First-principles data

compound  symmetry  case  functional  remark  result
PdMoHf4(110) surface  P4/mmm  thickness t = 9.4 Å  rMS-RPBEl  -  DOS within ~0.2 eV of EF 1.171 states/eV per atom
AuPtFe2(110) surface  P4/mmm  thickness t = 5.7 Å  rMS-RPBEl  -  DOS within ~0.2 eV of EF 0.648 states/eV per atom; spin polarization around the Fermi energy -47.80 %; highest spin moment of any atom 3.233 μB
RuCuBr6  C2/m  nanosheet, 2 monolayers  LDA  -  DOS within ~0.2 eV of EF 0.962 states/eV per atom; spin polarization around the Fermi energy -18.87 %; highest spin moment of any atom 0.973 μB
hexagonal close-packed aluminum(10-11) surface  -  thickness t = 15.3 Å  HSEsol  -  DOS within ~0.2 eV of EF 0.390 states/eV per atom
La4Ag2O  I4/mmm  -  PBEsol  -  DOS within ~0.2 eV of EF 0.827 states/eV per atom; shear modulus (VRH average) 19.62 GPa; modulus of elasticity (Hill average) 53.48 GPa; elastic tensor component C11 102.6 GPa; elastic tensor component C12 37.71 GPa; elastic tensor component C13 51.59 GPa
SrMgAg  Pnma  (100) surface, 7.7 Å film  HSE06  doubtful  DOS within ~0.2 eV of EF 0.438 states/eV per atom
CuNiBa6(10-10) surface  P-31c  thickness t = 13.2 Å  PBEsol  -  DOS within ~0.2 eV of EF 0.968 states/eV per atom
AgTi  -  (101)-oriented film, roughly 14 Å in thickness, outermost Ag sites occupied by Au  HSE06  -  DOS within ~0.2 eV of EF 0.451 states/eV per atom
AlCu4  P-3m1  -  r2SCAN  -  DOS within ~0.2 eV of EF 0.308 states/eV per atom
CoPt2  I4/mmm  -  GAM  -  DOS within ~0.2 eV of EF 0.891 states/eV per atom; mean Fermi speed 4.326 10⁵ m/s; spin polarization around the Fermi energy -61.39 %; highest spin moment of any atom 2.137 μB
ZrCuGa  Pnma  (100) surface, 9.7 Å film  LDA  -  DOS within ~0.2 eV of EF 0.958 states/eV per atom
TiSiNbGe3(100) surface  C2  thickness t = 6.4 Å  rev-vdW-DF2  -  DOS within ~0.2 eV of EF 0.548 states/eV per atom
cobalt(III) selenide  -  (0001)-oriented film, slab thickness of about 10 Å  PBEsol+SOC  doubtful: the cells may differ in a second way, such as a distortion that only some of them made, so their differences needn't come from the stated change  DOS within ~0.2 eV of EF 0.730 states/eV per atom
Mo3Ti4(010) surface  Cm  thickness t = 6.3 Å  r2SCAN  -  DOS within ~0.2 eV of EF 1.358 states/eV per atom
NbCoGe  Pnma  (001) surface, 10.6 Å film  PBEsol  -  DOS within ~0.2 eV of EF 0.981 states/eV per atom
AgAu3Sr2  Cm  -  r²SCAN-L  -  DOS within ~0.2 eV of EF 0.302 states/eV per atom